amorphous InGaZnO4, O atom (bonded to 1 In, 1 Ga and 1 Zn; 2.95 Å from the defect) at an O vacancy holding one H (charge -1; as H on metal; the missing O was bonded to 2 Ga and 1 Zn; nearest metals Ga at 1.9 Å, Zn at 2.1 Å, Ga at 2.7 Å, Ga at 3.1 Å and Zn at 3.4 Å)
functional: HSE06 on r2SCAN geometries
remark: such values missed their lab check; a learned potential made the glass; it may ionize in a larger cell; metals trap two of the electrons, and in HSE06 such forms are almost never as stable as charge +1
oxygen-17 quadrupolar coupling C_Q: 3.87 MHz